Crystal, Symmetry, Method, Result
Ruddlesden–Popper Sr₃Zr₂O₇, "Cmc2₁, No. 36", hybrid DFT (HSE06), computed direct band gap 5.37 eV
K2CoPt2S4, C2/m, hybrid DFT (HSE06), computed direct band gap 2.12 eV; crystal density 5.09 g cm⁻³; signed distance to the hull of all other phases (positive above) 59 meV/atom